A Ge atom occupying a Si lattice site next to H in an interstitial position in 4H-SiC (quasi-cubic (k) Si site, total magnetic moment 0 μB for q = +1 and 1 μB for q = 0, metastable configuration for q = +1) was studied in HSE (remark: one charge is never the lowest (negative U); one vibration describes it poorly; such values missed their lab check), where its Huang-Rhys parameter for charge state +1, from the relaxed geometry of charge state 0 equals 18, its effective phonon energy at charge +1, +1/0 configuration coordinate equals 149 meV and its effective phonon energy at charge 0, +1/0 configuration coordinate equals 73 meV.

The reaction NH3(g) + C2H5* → NH2* + C2H6(g) (exchange with a surface group; the molecule's H atom bonds to the surface group's C atom, and the rest of the molecule stays on the surface) at a surface In atom on H/InN(0001), with the reaction site excluded from the H coverage (three out of four top-layer atoms carry H, as does an In next to the site, 1.30 nm² simulation cell) was studied in r2SCAN+rVV10 (remark: not checked against measurements; includes a rearrangement after desorption), where its energy required to desorb the gaseous product equals -0.13 eV.

The band of the O-H stretch of hydrogen-bonded OH bonded to Si (2 modes per cell) at the reacting site after the step O-H* + MoO2Cl2 → O-MoO2Cl* + HCl on OH/Si(111) at 1 ML coverage (one OH atop each surface Si) (1.2 nm² surface cell) was studied in r2SCAN+rVV10 (remark: an idealized termination; the product may have lower forms), where its intensity-weighted band center in the harmonic approximation equals 3587 cm-1 and its harmonic frequency with H replaced by D equals 2614 cm-1.

A Sr atom occupying a Hf lattice site next to a missing O atom in polar orthorhombic HfO2 (Pca21, #29) (lowest-energy structure taken separately for each charge) was studied in HSE (remark: the supercell may bias an open shell's anisotropy; not checked against measurements), where its lowest principal value of the defect elastic dipole, q = -1, Fermi energy at the valence-band maximum (expansion positive) equals 9.7 eV, its middle eigenvalue of the elastic dipole tensor, charge state -1, EF at the valence band maximum (positive for lattice expansion) equals 13.5 eV and its maximum principal elastic dipole, charge -1, EF − E_VBM = 0 (positive for expansion) equals 16.2 eV.

a near-interface hydrogen interstitial in SiO2/4H-SiC(11-20) (amorphous SiO2 layer, 4.3 Å away from interface 1, bonded to 1 oxygen when the charge is +1 and to 1 silicon when it is -1) was studied in HISS (remark: one site in one model; its rebonding leaves an atom further out short of a bond; the H stays a proton, with its electrons on the stack's own atoms; not converged with the cell's size; the same calculation in HSE06 missed its lab check), where its disproportionation energy U_eff for 2 D^q → D^(q+1) + D^(q−1), q = 0 equals -0.50 eV.

Within PBEsol on HSE06 geometries, an O vacancy (charge 0; 0.7 Å into the amorphous SiO2 from the interface at the Ga face (0001) of GaN; nearest its centre are Si at 1.7 Å, Ga at 1.8 Å and O at 2.3 Å) in a stack of SiO2 on the polar planes of GaN (remark: atoms' shifts narrowly missed their lab check; one small model of the interface) is found to have a defect-induced Si 2p BE shift in the initial-state approximation (one atom, 3.7 Å from the defect center) of 0.14 eV, a defect-induced N 1s BE shift in the initial-state approximation (one atom, 3.7 Å from the defect center) of -0.33 eV, a defect-induced O 1s BE shift in the initial-state approximation (one atom, 4.1 Å from the defect center) of 0.00 eV, a defect-induced Si 2p BE shift in the initial-state approximation (one atom, 4.1 Å from the defect center) of -0.10 eV and a defect-induced N 1s BE shift in the initial-state approximation (one atom, 4.1 Å from the defect center) of 0.01 eV.

Within r²SCAN, an In atom (bonded to 5 O; to 6 O without the defect; 3.42 Å from the defect) at an O vacancy with two H 4.3 Å away (charge 0; as two H on metals; the missing O was bonded to 4 In; the metals nearest to the vacant site are In at 2.2 Å, In at 2.7 Å, In at 2.7 Å, In at 2.9 Å and Zn at 3.0 Å) in amorphous indium zinc oxide with an atomic In:Zn ratio of 1:2 (remark: not checked against measurements; a learned potential made the glass; includes a lasting rearrangement of the glass; with the core hole its sign may differ) is found to have an In 1s binding energy shift without final-state effects, relative to the In average in the defect-free film of -0.08 eV and an initial-state In 1s core-level binding energy shift relative to the same atom in the defect-free structure of -0.07 eV.

Within HSE06-D3(BJ)//r2SCAN+rVV10, the reaction H* + H* → H2(g) (recombinative desorption) at two bonded surface atoms (In-H and Sb-H) on otherwise clean InSb(110) surface (1.80 nm² supercell) (remark: not checked against measurements) is found to have a reaction energy ΔEr to the isolated products of -0.25 eV, a reaction energy to the adsorbed products, before desorption of -0.35 eV and an energy required to desorb the gaseous product of 0.10 eV.

the dissociation of adsorbed CH2CCH into adsorbed CHCCH and H on the N/Ti-terminated TiN(100) surface was studied in harmonic transition-state theory on RPBE//rev-vdW-DF2, where its log10 k_fwd (s⁻¹) at 200 °C equals -7.1, its log10 k_fwd (s⁻¹) at 300 °C equals -3.6, its log10 k_fwd (s⁻¹) at 400 °C equals -1.2 and its base-10 logarithm of the per-site reverse rate constant in s⁻¹ at 300 °C and unit coverages equals 6.7.

the cleavage of the Hf-O bond in HfF3-OSi(OH)3 (a model cluster for Hf silicate) by aqueous HCl (with 3 extra waters treated explicitly, 1 mol L⁻¹ preassembled etchant, metal first coordinates the incoming group) was studied in PBE0-D3(BJ)/SMD//B3LYP-D4 (remark: this method missed its lab check; in ωB97M-V/SMD it lies below a neighboring minimum, so is no barrier from that side; includes the metal's uptake of water; the metal may hold too few waters; forms with a further bridge, which can be much lower, were left out), where its Gibbs free energy of the second transition state (H transfer) relative to the separated reactants at 25 °C equals -58.9 kJ mol⁻¹.

a vacuum-separated Hf0.5Zr0.5O2 (001) slab containing 6 cation planes and constructed from the non-centrosymmetric orthorhombic structure (space group Pca2_1) (P along c, Hf and Zr in alternate planes, 1×2 periodicity, 2 OH⁻ on the positive polar surface and 2 H⁺ on the negative polar surface, doping 2 In_Hf and 1 V_O per 53 Å², dopant sites in the top cation layer of the negative polar surface) was studied in r2SCAN on r2SCAN+rVV10 geometries (remark: the same calculation in r2SCAN+rVV10 missed its lab check; includes a lasting rearrangement of the host; includes a rearrangement of a face with the dopants in the middle), where its segregation energy of In from the film's middle, negative if favorable equals -0.390 eV per In.

Within GGA-PBEsol, the band of the Si-O stretch of OH bonded to Si (mixed with the motion of the slab's own bonds; one mode per cell) at the reacting site after the step O-H* + (O)2Hf(C5H5)(NMe2)* → (O)3Hf(C5H5)* + HNMe2 (earlier: HfCp(NMe2)3 binds at O-H and loses NMe2 as HNMe2, then the grafted group loses NMe2 as HNMe2 to another O-H) on amorphous SiO2 slab bearing 4.1 OH per square nanometer of surface (1.5 nm² surface cell) (remark: not checked against measurements; one small patch, and a learned potential made the glass; the product may have lower forms; rough, from few k-points) is found to have an infrared intensity per cell, sum of the two in-plane polarizations of 150 km/mol.

Within r²SCAN, TiAl (P4/mmm) (L10 structure, in biaxial tension in (001), equal strains in the plane, free along its normal) (remark: not checked against measurements; run without spin, though a magnetic state lies lower at the highest stress; approximate; only a few wavevectors were tested) is found to have a soft-phonon-limited theoretical strength (true stress) of 8.35 GPa and a biaxial engineering strain at first instability of 6.7 %.

Within r2SCAN+rVV10, an N atom (in C9H17N2Zr; bonded to 2 C and Zr) of the adsorbed product of the step ZrCp(NMe2)3 → Zr(C5H5)(NMe2)2* + NMe2* on bare Ge(100), with buckled dimers (p(2×2)) (coverage 0.78 per nm²) (remark: the product may have lower forms) is found to have a minimum N–C bond length of 1.44 Å, a longest N–C bond of 1.46 Å, a bond length d(N-Zr) of 2.01 Å and a height above the topmost non-hydrogen atom of the adsorbate-free surface of 2.5 Å.

Within HSE, interstitial H (charge 0; as H on metal; nearest metals Zn at 1.7 Å, In at 2.1 Å, In at 3.0 Å, In at 3.1 Å and In at 3.2 Å) in amorphous In-Zn oxide (In:Zn = 5:1) (remark: not checked against measurements; a learned potential made the glass; the structure isn't a minimum in HSE06) is found to have an energy relative to the mean of the two neighbouring charge states, positive if this form is never stable, counting only the hydride at -1 of 2.37 eV.

The reaction HF(g) → HF(surface, split or whole) on GaN(0001) with 75% of the surface Ga atoms terminated by NH2 and 25% by NH3, after adsorption of 5.7 HF/nm² (1.05 nm² supercell) was studied in RPBE//r2SCAN+rVV10 (remark: not checked against measurements; the polar slab has an unscreened field), where its integral reaction energy at this coverage, averaged from zero coverage equals -1.25 eV and its mean energy of reaction for raising the coverage from 3.8 per nm² to this value equals -1.03 eV.

Within G0W0@ωB97X-D3(BJ)//ωB97X-D3(BJ), gaseous Mg(iPr-amd)2 (name: bis(N,N'-diisopropylacetamidinato)magnesium) is found to have a binding energy of occupied level 1 counted down from the HOMO, degenerate levels counted once of 7.3 eV.

Within r2SCAN+rVV10, a neutral Si atom on Ga's site in clean GaAs(001)-c(4×4)β, strained by −3.0% in its plane (1.20 nm² supercell) (remark: this method missed its lab check) is found to have an E_seg from atomic layer 9 to atomic layer 3 (negative if favourable) of -0.83 eV, a segregation energy from the ninth to the fifth atomic layer (negative if favorable) of -0.36 eV and a subsurface segregation energy from the ninth to the seventh atomic plane (negative if favourable) of -0.18 eV.

Within r²SCAN, InAlP2 (P-4m2) with Si on 3.12% of the Al sites (3.4×10²⁰ cm⁻³) (ordered alloy, periodic array of neutral dopants, at the undoped r2SCAN lattice, no spin-orbit coupling) (remark: the same calculation in HSE06 missed its lab check) is found to have a calculated host band gap change from the same number of free electrons alone (jellium countercharge, no dopant atoms) of -0.005 eV.

Cd on Sc's site in ScAl (Pm-3m) was studied in r²SCAN (remark: not checked against measurements), where its heat of solution of cadmium (references: bulk Cd and bulk Sc) equals 1.30 eV.

The band of the Mo-O stretch of O bonded to Mo (one mode per cell) at the reacting site after the step MoO2Cl2 → MoO2Cl* + Cl* on bare Pt(111) (1.1 nm² cell) was studied in r2SCAN+rVV10 (remark: not checked against measurements; the product may have lower forms), where its IR intensity per cell with the field normal to the surface equals 22 km/mol.

A Bi atom occupying an Al lattice site in alpha-Al2O3 (R-3c, #167) (charge -1, spin 1/2, about C3 symmetry, nucleus: O with 4 Al at 1.88 to 2.00 Å, 2.95 Å from the atom with the most spin, mean of 3 alike) was studied in HSE, where its isotropic part of the ¹⁷O hyperfine tensor equals -54.2 MHz, its ¹⁷O anisotropic HFCC A_aniso (A∥ = A_iso + 2A_aniso) equals -5.31 MHz, its ¹⁷O quadrupolar coupling constant CQ equals 2.32 MHz, its asymmetry of the EFG tensor equals 0.38, its site spin magnetisation (Voronoi-cell integration) equals 0.059 electrons and its l = 0 projected spin population in the atom's PAW sphere equals 0.006 electrons.

Within transition-state theory with Eckart tunneling on r2SCAN-D4//ωB97X-D3(BJ), the gas-phase protolysis GeCl3F + HF → GeCl2F2 + HCl (remark: the same calculation in ωB97M-V missed its lab check on rates) is found to have a log10 k at 100 °C (high-pressure limit, k in cm³ molecule⁻¹ s⁻¹) of -24.7, a log10 k at 200 °C (high-pressure limit, k in cm³ molecule⁻¹ s⁻¹) of -22.3, a log10 k at 300 °C (high-pressure limit, k in cm³ molecule⁻¹ s⁻¹) of -20.7 and a log10 k at 400 °C (high-pressure limit, k in cm³ molecule⁻¹ s⁻¹) of -19.6.

the gas-phase dissociative ionization e⁻ + Mg(NH2)(NHtBu) → Mg(NH2)⁺ + NHtBu + 2 e⁻ was studied in B2GP-PLYP-D3(BJ)//ωB97X-D3(BJ) (remark: not checked against measurements), where its minimum energy thermochemically required for the reaction at 0 K equals 10.44 eV.